| compound | case | functional | remark | result |
|---|---|---|---|---|
| pristine Ir(111) | C atom (bonded to 3 H and Si; one of 2 alike) of intact adsorbed SiMe2Cl2, surface concentration Γ = 0.98 nm⁻² | PBEsol ΔSCF on r2SCAN+rVV10 geometries | its lab check passed, but had no case like this; at best metastable, as a reacted form is lower | binding energy of the C 1s photoemission line (zero at the Fermi level, calibrated using one measured line) 283.88 eV |
| (2×1)-reconstructed Si(100) surface with each dimer atom capped by one F | C atom (in C2H5O; bonded to 3 H and C) of reacted Si(OEt)4 (split into C6H15FO3Si (with F from the slab, with no bond to the surface) and C2H5O (on Si)), surface concentration Γ = 0.85 nm⁻² | PBEsol ΔSCF on r2SCAN+rVV10 geometries | its lab check passed, but had no case like this; other products may be lower | binding energy Eb of the carbon 1s level with respect to the vacuum level of the surface without adsorbates (calibrated to one measured line) 290.03 eV |
| hydroxylated (0001) surface of wurtzite ZnO with 5.6 bridging OH groups per nm² | C atom (bonded to 2 H, C and Zn) of intact adsorbed ZnEt2, surface concentration Γ = 0.92 nm⁻² | r2SCAN ΔSCF on r2SCAN+rVV10 geometries | its lab check passed, but had no case like this; the slab has an unscreened polarization field; the slab's own field lowers the top's lines by roughly 0.2 eV against the substrate's; at best metastable, as a reacted form is lower; a bond of the surface opens | binding energy Eb of the carbon 1s level with respect to the vacuum level of the surface without adsorbates (calibrated to one measured line) 287.21 eV |
| pristine Cu(111) | C atom (bonded to 2 H and 2 C) of intact adsorbed (3-aminopropyl)triethoxysilane, surface concentration Γ = 0.67 nm⁻² | RPBE ΔSCF on r2SCAN+rVV10 geometries | its lab check passed, but had no case like this | binding energy of the C 1s photoemission line (zero at the Fermi level, calibrated using one measured line) 284.95 eV |
| pristine Ti(0001) | C atom (in C5H7O; bonded to 2 C, and to 3 Ti of the surface) of reacted acetylacetone (enol) (split into C5H7O (on Ti), O (on Ti) and H (on Ti)), surface concentration Γ = 0.84 nm⁻² | r2SCAN ΔSCF on r2SCAN+rVV10 geometries | its lab check passed, but had no case like this; other products may be lower | binding energy of the C 1s photoemission line (zero at the Fermi level, calibrated using one measured line) 283.57 eV |
| clean β-Si3N4(0001) slab | C atom (in C2H6N; bonded to 3 H and N; 2.3 Å above the adsorbate-free surface's top heavy atom) of reacted Ti(NMe2)4 (split into C6H18N3Ti (on N and Si) and C2H6N (on Si)), surface concentration Γ = 0.67 nm⁻² | r2SCAN ΔSCF on r2SCAN+rVV10 geometries | its lab check passed, but had no case like this; the surface is metastable, as it has a lower form; other products may be lower | binding energy Eb of the carbon 1s level with respect to the vacuum level of the surface without adsorbates (calibrated to one measured line) 291.00 eV |
| pristine Cu2O (111) facet | C atom (bonded to 3 H and Si; one of 2 alike) of intact adsorbed SiMe2(NMe2)2, surface concentration Γ = 0.81 nm⁻² | HSE06 ΔSCF on r2SCAN+rVV10 geometries | its lab check passed, but had no case like this; another termination may be more stable; the surface is metastable, as it has a lower form | binding energy Eb of the carbon 1s level with respect to the vacuum level of the surface without adsorbates (calibrated to one measured line) 289.76 eV |
| hydroxylated α-Al2O3(0001), with 15.3 bridging OH per nm² | C atom (in a molecule with no bond to the surface; bonded to 3 C and Ru; one of 2 alike) of intact adsorbed Ru(EtCp)2, coverage 0.73 per nm² | PBEsol ΔSCF on r2SCAN+rVV10 geometries | its lab check passed, but had no case like this | binding energy Eb of the carbon 1s level with respect to the vacuum level of the surface without adsorbates (calibrated to one measured line) 289.26 eV |
| hydroxylated (-111) face of monoclinic-phase HfO2 bearing 2.3 terminal and 2.3 bridging OH groups per square nanometer | C atom (bonded to 3 H and N; one of 4 alike) of intact adsorbed Mo(NtBu)2(NMe2)2, surface concentration Γ = 0.57 nm⁻² | r2SCAN ΔSCF on r2SCAN+rVV10 geometries | its lab check passed, but had no case like this | binding energy Eb of the carbon 1s level with respect to the vacuum level of the surface without adsorbates (calibrated to one measured line) 289.88 eV |
| pristine Pt(111) | C atom (in C4H10AlO; bonded to 3 H and C; one of 2 alike) of the adsorbed product of the step AlMe2(OiPr) → AlMe(OiPr)* + Me*, surface concentration Γ = 0.94 nm⁻² | r2SCAN ΔSCF on r2SCAN+rVV10 geometries | its lab check passed, but had no case like this; the program warned about the relaxation's electronic state; the product may have lower forms | binding energy of the C 1s photoemission line (zero at the Fermi level, calibrated using one measured line) 283.95 eV |
| pristine Pd(111) | C atom (bonded to 3 H and C) of intact adsorbed EtOH, surface concentration Γ = 0.95 nm⁻² | RPBE ΔSCF on r2SCAN+rVV10 geometries | - | binding energy of the C 1s photoemission line (zero at the Fermi level, calibrated using one measured line) 284.30 eV |
| pristine W(110) | C atom (bonded to 2 H and 2 C; C-C 1.52 Å) of intact adsorbed BuNH2, surface concentration Γ = 0.88 nm⁻² | PBEsol ΔSCF on r2SCAN+rVV10 geometries | its lab check passed, but had no case like this | binding energy of the C 1s photoemission line (zero at the Fermi level, calibrated using one measured line) 285.01 eV |